Calculations on Ag2MnSiS4 in I-42m, no. 121 with PBEsol yield a net spin moment of 0.62 μB/atom. With r²SCAN+rVV10, we obtain for Na2ReI6 in P-31m, no. 162 (remark: not the ground state) a net spin moment of 0.33 μB/atom. With r2SCAN, we obtain for Ba2SrFeSn2O9 in P3m1, no. 156 a net spin moment of 0.27 μB/atom. Calculations on NpH2 in Fm-3m with rVV10 (remark: not the ground state) yield a net spin moment of 1.24 μB/atom.